1. orthorhombic HfO₂ (Pca2₁), Zr substituting for Hf, in its lowest form at each charge: HSE06 (remark: the supercell may bias an open shell's anisotropy; not checked against measurements) change in formation energy per unit tensile biaxial strain in the (001) plane for charge state -1 with the Fermi level at the valence band maximum -58 meV/%, dE_f/dε (uniaxial stress ∥ [100], tensile ε > 0, q = -1, E_F = E_VBM) 14 meV/%
2. alpha-quartz SiO₂, Re substituting for Si, in its lowest form at each charge: r2SCAN (remark: the supercell may bias an open shell's anisotropy; not checked against measurements) strain derivative of the formation energy in charge state 0 under tensile biaxial strain in the (001) plane -17 meV/%, strain sensitivity of the defect formation energy under [100] uniaxial tensile stress, signed minimum over orientations (q = 0) -25 meV/%, highest slope of formation energy vs. tensile strain among defect orientations, uniaxial stress along [100], charge 0 4 meV/%
3. α-Al₂O₃, Mn substituting for Al, in its lowest form at each charge: HSE06 (remark: the supercell may bias an open shell's anisotropy; not checked against measurements) change in formation energy per unit tensile biaxial strain in the (001) plane for charge state -1 with the Fermi level at the valence band maximum -318 meV/%, dE_f/dε (uniaxial stress ∥ [100], tensile ε > 0, q = -1, E_F = E_VBM) -111 meV/%
4. monoclinic InGaZnO₄ (P2/m), N substituting for O, with its cations ordered, in its lowest form at each charge: HSE06 (remark: the supercell may bias an open shell's anisotropy; not checked against measurements) strain derivative of the formation energy in charge state 0 under tensile biaxial strain in the (001) plane 6 meV/%, dE_f/dε (uniaxial stress ∥ [100], tensile ε > 0, q = 0) 6 meV/%
5. β-Ga₂O₃ (C2/m), Tc substituting for Ga, in its lowest form at each charge: HSE06 (remark: the supercell may bias an open shell's anisotropy; not checked against measurements) strain derivative of the formation energy in charge state 0 under tensile biaxial strain in the (001) plane -92 meV/%, dE_f/dε (uniaxial stress ∥ [100], tensile ε > 0, q = 0) -9 meV/%
6. HfSiO4 (I41/amd), vacancy of O next to a vacancy of Si, in its lowest form at each charge: r2SCAN (remark: the supercell may bias an open shell's anisotropy; not checked against measurements) change in formation energy per unit tensile biaxial strain in the (001) plane for charge state -3 with the Fermi level at the valence band maximum -86 meV/%, dE_f/dε for uniaxial stress ∥ [100] (ε > 0 in tension, q = -3, E_F = E_VBM, min. over orientations) -41 meV/%, maximum strain derivative of the defect formation energy over orientations, uniaxial tension along [100], charge state -3, Fermi level at the VBM -40 meV/%
7. hexagonal La2O3 (P-3m1), N on O's site next to a vacancy of La, in its lowest form at each charge: DD-r²SCAN (remark: the supercell may bias an open shell's anisotropy; not checked against measurements) change in formation energy per unit tensile biaxial strain in the (001) plane for charge state +1 with the Fermi level at the valence band maximum 102 meV/%, dE_f/dε for uniaxial stress ∥ [100] (ε > 0 in tension, q = +1, E_F = E_VBM, min. over orientations) 8 meV/%, maximum strain derivative of the defect formation energy over orientations, uniaxial tension along [100], charge state +1, Fermi level at the VBM 25 meV/%
8. cubic In₂O₃, Cu substituting for In, in its lowest form at each charge: HSEsol (remark: the supercell may bias an open shell's anisotropy; not checked against measurements) strain derivative of the formation energy in charge state 0 under tensile biaxial strain in the (001) plane 97 meV/%, strain sensitivity of the defect formation energy under [110] uniaxial tensile stress, signed minimum over orientations (q = 0) 25 meV/%, highest slope of formation energy vs. tensile strain among defect orientations, uniaxial stress along [110], charge 0 41 meV/%
9. beta-Si₃N₄, Al substituting for Si, in its lowest form at each charge: r2SCAN (remark: the supercell may bias an open shell's anisotropy; not checked against measurements) strain derivative of the formation energy in charge state 0 under tensile biaxial strain in the (001) plane -148 meV/%, strain sensitivity of the defect formation energy under [100] uniaxial tensile stress, signed minimum over orientations (q = 0) -56 meV/%, highest slope of formation energy vs. tensile strain among defect orientations, uniaxial stress along [100], charge 0 -24 meV/%
10. monoclinic ZrO₂ (P2₁/c), Mn substituting for Zr, in its lowest form at each charge: HSE06 (remark: the supercell may bias an open shell's anisotropy; not checked against measurements) change in formation energy per unit tensile biaxial strain in the (001) plane for charge state -2 with the Fermi level at the valence band maximum -129 meV/%, dE_f/dε (uniaxial stress ∥ [100], tensile ε > 0, q = -2, E_F = E_VBM) -87 meV/%
11. rutile SnO₂, In substituting for Sn, in its lowest form at each charge: DD-r²SCAN (remark: the supercell may bias an open shell's anisotropy; not checked against measurements) change in formation energy per unit tensile biaxial strain in the (001) plane for charge state +1 with the Fermi level at the valence band maximum -105 meV/%, dE_f/dε (uniaxial stress ∥ [100], tensile ε > 0, q = +1, E_F = E_VBM) -21 meV/%
12. monoclinic HfZrO₄ (Pc), Cr substituting for Hf, an ordered alloy, in its lowest form at each charge: HSE06 (remark: the supercell may bias an open shell's anisotropy; not checked against measurements) change in formation energy per unit tensile biaxial strain in the (001) plane for charge state -1 with the Fermi level at the valence band maximum 31 meV/%, dE_f/dε (uniaxial stress ∥ [100], tensile ε > 0, q = -1, E_F = E_VBM) 11 meV/%
13. sinoite (Si₂N₂O), Sb substituting for Si, in its lowest form at each charge: HSE06 (remark: the supercell may bias an open shell's anisotropy; not checked against measurements) strain derivative of the formation energy in charge state 0 under tensile biaxial strain in the (001) plane -192 meV/%, dE_f/dε (uniaxial stress ∥ [100], tensile ε > 0, q = 0) -112 meV/%
14. anatase TiO₂, Ni substituting for Ti, in its lowest form at each charge: HSE06 (remark: the supercell may bias an open shell's anisotropy; not checked against measurements) change in formation energy per unit tensile biaxial strain in the (001) plane for charge state -2 with the Fermi level at the valence band maximum -175 meV/%, dE_f/dε (uniaxial stress ∥ [100], tensile ε > 0, q = -2, E_F = E_VBM) -70 meV/%
15. tetragonal GeO₂, vacancy–F complex (V_Ge–F_O), in its lowest form at each charge: DD-r²SCAN (remark: the supercell may bias an open shell's anisotropy; not checked against measurements) change in formation energy per unit tensile biaxial strain in the (001) plane for charge state -2 with the Fermi level at the valence band maximum -219 meV/%, dE_f/dε for uniaxial stress ∥ [100] (ε > 0 in tension, q = -2, E_F = E_VBM, min. over orientations) -70 meV/%, maximum strain derivative of the defect formation energy over orientations, uniaxial tension along [100], charge state -2, Fermi level at the VBM -45 meV/%